Calculated properties

PBEsol ΔSCF on r²SCAN+rVV10 geometries gives a surface Zn atom (bonded to 3 O, and to F of the adsorbate; 1.4 Å below the adsorbate-free surface's top heavy atom) beside reacted ClF3 (split into ClF2 (on O and Zn) and F (on Zn)) on hydroxylated wurtzite ZnO(0001) surface with 5.6 OH per nm² in bridge sites (adsorbed at an areal density of 0.92/nm²) (remark: its lab check passed, but had no case like this; the slab has an unscreened polarization field; the slab's own field lowers the top's lines by roughly 0.2 eV against the substrate's; its calibration, in a metal, may not carry over; other products may be lower) a core-level Zn 2p3/2 binding energy (from the vacuum level of the adsorbate-free surface, calibrated to one measured line) of 1024.39 eV.
r²SCAN on HSE06 geometries gives the point defect Cr_Hf in HfZrO4 (Pc, monoclinic) (polar orthorhombic phase, Hf and Zr in alternate (001) planes, charge -1, spin 3/2, about C1 symmetry, nucleus: O with 1 Cr at 2.00 Å, 1 Hf at 2.03 Å and 1 Zr at 2.15 Å, 2.0 Å from the atom with the most spin) (remark: in a test radical the isotropic part was over 25% off the all-electron value) an isotropic ¹⁷O hyperfine coupling a of 1.09 MHz and an axial ¹⁷O hyperfine coupling b (A∥ = a + 2b) of 1.26 MHz.